When an unsupported nanowire of diameter 1.64 nm with its axis along [111], made of molybdenum in Im3̄m (periodic cell containing 37 atoms) is calculated with r2SCAN meta-GGA (remark: this method missed its lab check on elements' work functions), the work function is 4.39 eV.

When an unsupported (111) film with a thickness of 2.27 nm, made of copper in Fm3̄m (thickness of 11 atomic planes) is calculated with r2SCAN meta-GGA (remark: this method missed its lab check on elements' work functions), the work function is 4.81 eV.

We ran r²SCAN+rVV10 on an inhibitor layer of iodoethane (bound by EtI → C2H4* + I* + ½ H2) on clean (110) facet of W (grafting density 0.7 molecules/nm², 1.48 nm² simulation cell) (remark: the first product reacted further) and found that its work function is 4.39 eV.

We ran rev-vdW-DF2//r²SCAN+rVV10 on Al(110) + 1.1 Br/nm² (adsorbed on the bare surface) (0.90 nm² supercell) (remark: r2SCAN+rVV10 missed its lab check on level shifts) and found that its work function is 4.75 eV and its change in work function from the unmodified surface is 0.49 eV.

We ran rev-vdW-DF2 on an adlayer of RuCp on Ru(0001) (supercell area of 1.59 nm²) and found that its work function (4.4 per nm²) is 3.60 eV and its mean Bader charge per adsorbate (4.4 per nm²) is -0.04 e.

We ran rev-vdW-DF2 on CH₃O adsorbed on Al/Ni-terminated NiAl(110) (supercell area of 0.94 nm²) (remark: the surface itself rearranges; at best metastable in rev-vdW-DF2; may be far too high, as forms that rebuild the surface were set aside) and found that its work function (12.8 per nm²) is 3.09 eV and its mean Bader charge per adsorbate (12.8 per nm²) is -0.84 e.

When initially bare Ir(111), after adsorbing 11.8 S per nm² (0.76 nm² cell) is calculated with rev-vdW-DF2//r²SCAN+rVV10 (remark: a rebuilt layer, which a real surface needn't reach; r2SCAN+rVV10 missed its lab check on level shifts), the work function is 4.98 eV and the change in work function from the unmodified surface is -0.79 eV.

We ran rev-vdW-DF2//r²SCAN+rVV10 on initially bare CoSi2(111), ending in a Si-Co-Si trilayer, after adsorbing 16.4 H per nm² (1.10 nm² supercell) and found that its work function is 4.73 eV and its change in work function from the unmodified surface is -0.57 eV.